With PBEsol, we obtain for the (1 0 0) surface of tetragonal SnMg2SiN4 [I-4] (7.1 Å film) a vacuum work function of 5.40 eV.

Calculations on a neutral Pb-site vacancy (site 2 of 4) in monoclinic Pb4SnS3Te2 [Cm] (30-atom cell) with rev-vdW-DF2 yield an average outward displacement of the defect's nearest neighbors of 0.039 Å and a maximum atomic displacement in the host lattice of 0.173 Å.

With LDA, we obtain for the (11-20) surface of trigonal Sn2ZnNi [P-3m1] (6.2 Å film) (remark: doubtful: it includes the strain energy of another functional's geometry) a surface energy per unit area of 1.13 J/m2.

With PBEsol, we obtain for trigonal MoTiN2 [P-3m1] a volume of 9.6 A^3/atom.

Calculations on the (11-20) surface of delta-WN (5.7 Å film) with PBE yield an average nearest-neighbor distance of 2.110 Å, a vertical distance between the film's topmost and bottommost nuclei of 4.142 Å and a separation of the closest pair of atoms of 2.091 Å.

With PBEsol, we obtain for neutral Hg on the Mg site in trigonal HgCdMgSe3 [P3m1] (24-atom cell, from the pure elements) a formation energy E_f of 2.07 eV.

With PBE+D3(BJ), we obtain for a sheet of rhombohedral WSSe [R3m] (3 layers) (remark: doubtful) an electron affinity χ of 5.13 eV.

Calculations on the (0 1 0) surface of orthorhombic Nb2Zr [Fmmm] (4.9 Å film) with PBE yield a vacuum work function of 4.34 eV.

Calculations on the (0 0 1) surface of orthorhombic Ta2ZrSi6 [C222] (20.1 Å film) with r2SCAN yield a computed energy band gap of 0.00 eV.

With PBE+D3(BJ), we obtain for monoclinic Sb4SSeTe4 [Pm] an average spacing between adjacent layers of 9.684 Å.

Calculations on a sheet of hexagonal WSeTe [P63mc] (2 layers) with rVV10 (remark: doubtful) yield an electron affinity χ of 3.43 eV.

Calculations on rhombohedral Ga3ScO6 [R-3] with MACE-MPA-0+D3(BJ) (machine-learned potential) yield an elastic Debye temperature θD of 580.9 K.